Calculated properties

Crystal & Symmetry & Functional & Result \\
\hline
BaWF5 & C2/c & r2SCAN+U & maximum local spin magnetic moment μ_spin within a sphere 1.47 Bohr magnetons; average spin splitting within 1 eV below the valence band maximum 0.009 eV; mean spin splitting ⟨ΔE_s⟩ of the empty bands (lowest 1 eV) 0.004 eV; energy of the most stable non-altermagnetic spin configuration with respect to the most stable altermagnetic one 0.0 meV per magnetic atom \\
Li4GaCr3O8 & P2/m & r2SCAN+U & maximum local spin magnetic moment μ_spin within a sphere 2.43 Bohr magnetons \\
BaRuF6 & R-3m & r²SCAN & maximum local spin magnetic moment μ_spin within a sphere 1.18 Bohr magnetons \\
TiVZn2 & P4/mmm & r²SCAN & maximum local spin magnetic moment μ_spin within a sphere 1.60 Bohr magnetons \\
NiZr3S6 & R-3 & r²SCAN & maximum local spin magnetic moment μ_spin within a sphere 0.85 Bohr magnetons \\
BaMo2O2(P2O7)2 & P21/c & r2SCAN+U & maximum local spin magnetic moment μ_spin within a sphere 0.43 Bohr magnetons; energy of the most stable non-altermagnetic spin configuration with respect to the most stable altermagnetic one -0.2 meV per magnetic atom \\
Ba2CoN2 & C2/m & r²SCAN & maximum local spin magnetic moment μ_spin within a sphere 1.57 Bohr magnetons \\
V5Rh6Ga & Immm & r²SCAN & maximum local spin magnetic moment μ_spin within a sphere 1.11 Bohr magnetons \\